DFT results

AlW (Pm-3m, #221) / PET-OMAD-S (machine-learned potential) / volume 15.0 Å³/atom